DFT results

DFT-HSE06 run on Al2IrO6 (P42/mnm), neutral Al antisite on the Ir site (Al_Ir), 36-site supercell, all Δμ = 0 relative to the elemental phases (remark: doubtful: it includes the strain energy of another functional's geometry) finished: formation energy = -2.6 eV